DFT results

Q: What does r²SCAN+rVV10 give for a surface O atom (bonded to 3 Hf, and to Hf of the adsorbate; 1.3 Å below the adsorbate-free surface's top heavy atom) beside the adsorbed product of the step O-H* + Hf(OMe)4 → O-Hf(OMe)3* + MeOH on OH-terminated m-HfO₂(-111) (terminal OH: 2.3 nm⁻², bridging OH: 2.3 nm⁻²) (θ = 0.76 nm⁻²) (remark: the product may have lower forms)?
A: The shortest bond length O-Hf is 2.21 Å, the longest bond length O-Hf is 2.27 Å and the bond length O-Hf (to the adsorbate) is 2.13 Å.